{"formula": "MgPt8", "sg": "I4/mmm", "xc": "EAM (force field)", "C44 [GPa]": 70.75, "Poisson's ratio (Hill)": 0.396, "polycrystalline P-wave velocity [km/s]": 4.038, "transverse acoustic velocity v_T in polycrystalline form [km/s]": 1.673, "θ_D from elastic constants [K]": 227.1}
{"formula": "TiVO4", "sg": "Pmc21", "xc": "r2SCAN", "G_H [GPa]": 59.89, "Hill-averaged Young's modulus [GPa]": 147.3, "maximum local spin moment [μ_B]": 0.842, "Poisson's ratio (Hill)": 0.230, "polycrystalline P-wave velocity [km/s]": 6.445, "transverse acoustic velocity v_T in polycrystalline form [km/s]": 3.819}
{"formula": "Lu2Ge2O7", "sg": "P43212", "xc": "MACE-MPA-0 (machine-learned potential)", "remark": "without LO-TO splitting", "maximum zone-center phonon frequency (no LO-TO splitting) [1/cm]": 830}
{"formula": "rhombohedral Pd3Pt2Fe3", "sg": "R-3m, #166", "xc": "EAM (force field)", "remark": "not the ground state; without LO-TO splitting", "maximum zone-center phonon frequency (no LO-TO splitting) [1/cm]": 259}
{"formula": "orthorhombic NaAgS", "sg": "Cmme, #67", "xc": "PBEsol", "remark": "without LO-TO splitting", "maximum zone-center phonon frequency (no LO-TO splitting) [1/cm]": 335}
{"formula": "rhombohedral Ag9Al5Ga", "sg": "R3, #146", "xc": "PBEsol", "cell volume per atom [Å³/atom]": 17.6}
{"formula": "wurtzite zinc telluride", "xc": "WC", "electron band mass [m₀]": 0.08, "experimental value": "ZnTe (cubic, F-43m): electron mass 0.122 m_e"}
{"formula": "trigonal Fe2Mn3Pt", "sg": "P-3m1, #164", "case": "(0001) biaxial strain, ε = -1.2%", "xc": "PBEsol", "remark": "doubtful", "E_strain [meV atom⁻¹]": 5.515}
{"formula": "trigonal NiAgB2F8", "sg": "P-3m1, #164", "case": "lattice fixed to that of PdAgB2F8", "xc": "PBEsol", "density of electronic states g(E) within roughly 0.4 eV on either side of the Fermi level [states/eV per atom]": 0.304, "DOS spin polarization near E_F [%]": -77.03, "maximum local spin moment [μ_B]": 1.165}
{"formula": "monoclinic HgPbSSe", "sg": "P2/m, #10", "case": "under an applied pressure of 6 GPa", "xc": "r2SCAN", "cell volume per atom [Å³/atom]": 23.2}
{"formula": "orthorhombic zinc aluminate", "sg": "Cmcm, #63", "xc": "rigid-ion Morse (force field)", "bulk modulus B_0 [GPa]": 234, "experimental value": "ZnAl2O4 (gahnite, Fd-3m): bulk modulus 201.7 GPa (powder, isothermal, third-order Birch-Murnaghan, unusually high K' = 7.62)"}
{"formula": "C6FI2N3O6", "sg": "C2", "xc": "r²SCAN+D3(BJ)", "cell volume per atom [Å³/atom]": 16.2}